| Crystal | Space group | Case | Functional | Remark | Density of states within about 0.2 eV of the Fermi energy [states/eV per atom] |
|---|---|---|---|---|---|
| NbMoS3Se | Pm | - | DFT (r2SCAN) | - | 0.523 |
| Mg₂Ag₂In | No. 127 | (100) slab, 11.3 Å thick | mBEEF | doubtful | 0.312 |
| CuGePS | No. 160 | - | SOGGA | - | 0.078 |
| SrAg₅In | No. 119 | (100) slab, 10.8 Å thick | DFT (PBEsol) | doubtful | 0.348 |